r2SCAN run on Tl2BaPaF8 (I-4m2) finished: local magnetic moment on Pa = 0.83 μB